Computed values

formula & space group & case & theory & remark & off-centre shift of silver relative to the lattice site [Å] \\
\hline
diamond cubic Si & Fd-3m & Ag on Si's site, charge +1 & DFT-r2SCAN & rough, as its electronic state depends on the k-points & 0.11 \\
gallium arsenide & - & Ag-for-Ga substitution, charge -2 & DFT-r2SCAN & - & 0.00 \\